DFT results

Formula	Symmetry	Case	Theory	Remark	Result
Ga3NSb2	I-4m2, no. 119	-	DFT-LDA	without LO-TO splitting	maximum zone-center phonon frequency (no LO-TO splitting) 366 1/cm
Sc2PdCu	P4/mmm, no. 123	on the lattice of Sc2PdAg	DFT (PBEsol)	-	basal-plane resistivity scaling figure of merit (ρ_0λ) 8.066 10⁻¹⁶ Ω m²; ρλ product along [001] 9.404 10⁻¹⁶ Ω m²